Simulation summary

Formula	Space group	Case	Theory	Remark	Substitution energy [eV]
orthorhombic Hf4CN	Cmmm, no. 65	Ta_Hf (next to 2 C and 1 N), 1 in 16	mBEEF	doubtful: it includes the strain energy of another functional's geometry	0.36
orthorhombic LiFePO4	Cmcm, no. 63	Cr_Fe, 1 in 4	r2SCAN	doubtful: the reference from which the result counts may be unsound	-0.90
trigonal Zr3TiSeTe7	P3m1, no. 156	Bi_Te (site 6 of 7), 1 in 21	r2SCAN+D3(BJ)	-	1.66
monoclinic In2Ga2P3As	Cm, no. 8	Cd_In (next to 4 P), 1 in 8	SevenNet-l3i5 (machine-learned potential)	-	0.54
tetragonal RuSn2	I4/mcm, no. 140	Ti_Sn, 1 in 16	PET-OMat-S (machine-learned potential)	-	-0.36
Mg2HfSnO6	R3	Lu substituting for Hf, 1 in 4	rev-vdW-DF2	doubtful: it includes the strain energy of another functional's geometry	3.10
orthorhombic IrNiCu2Al4	Cmm2, no. 35	Pt_Ir, 1 in 4	rMS-RPBEl	doubtful: it includes the strain energy of another functional's geometry	-0.02
monoclinic La2Ni3Ga2	P21/m, no. 11	Al_Ga, 1 in 8	PBEsol	-	0.08
Cd4Hg3Te7	C2	Se substituting for Te (site 5 of 7), 1 in 14	OFR2	doubtful: it includes the strain energy of another functional's geometry	-0.30
rock-salt HfC	Fm-3m	Sn substituting for Hf, 1 in 16	HSE06	doubtful: it includes the strain energy of another functional's geometry	6.22
Ta3W3Mo	R3m	V substituting for Mo, 1 in 4	PBEsol	-	0.30
Cs2ScCl5	P4/mmm	Mg substituting for Sc, 1 in 4	HSE06	doubtful: it includes the strain energy of another functional's geometry	4.80